First-principles data

With r2SCAN+rVV10 with HSE06 band edges, we obtain for Mg on In's site in Sr3In2P4 [Pnnm] (in the growth that favours it most) (remark: further charges may be stable) a formation energy (charge 0, Fermi level at VBM) of 1.02 eV and a formation energy (charge -1, Fermi level at VBM) of 1.12 eV.